Computed values

1. slab model of the antipolar orthorhombic Pbca Hf0.5Zr0.5O2 (001) surface (free-standing, 5 cation layers), Miller indices referred to a 10.0 × 5.2 × 5.1 Å cell, alternating Hf and Zr planes, clean surface: r2SCAN+rVV10 (remark: not checked against measurements; the k-mesh can miss a band edge) electron affinity measured from the bulk EC to the mean of the two surface vacuum levels 2.80 eV
2. polar o-phase (Pca21) ZrO2 (011) film with 5 layers of metal ions and vacuum on both sides, polar axis: c, adsorbates: none: r2SCAN+rVV10 (remark: not checked against measurements; it may have no barrier to the lower form; only metastable; the k-mesh can miss a band edge) electron affinity E_vac − EC (bulk EC, surface with positive bound polarization charge) 1.16 eV, electron affinity (EA) based on the bulk conduction band edge, on the face with negative polarisation charge 2.47 eV
3. unsupported 6-cation-layer slab model of the brookite TiO2 (001) surface, top and bottom surfaces each with 3 H2O added per 50 Å², Miller indices of the 9.2 × 5.4 × 5.1 Å cell: one-shot HSE06 on r2SCAN+rVV10 orbitals and geometries (remark: not checked against measurements; sensitive to the arrangement of H; one-shot gaps come out too wide in this compound; the k-mesh can miss a band edge) χ (mean of both faces) 3.34 eV, computed VBM–CBM gap (counting any surface states) 4.33 eV
4. a free-standing (110) film of 5 cation layers cut from polar orthorhombic (Pmn21) HfO2, indexed on a 3.4 × 5.1 × 3.8 Å cell, with 2 × (O replaced by NH) on each face per 47 Å² cell: r2SCAN+rVV10 (remark: not checked against measurements; sensitive to the arrangement of H; the k-mesh can miss a band edge) electron affinity measured from the bulk EC to the mean of the two surface vacuum levels 1.96 eV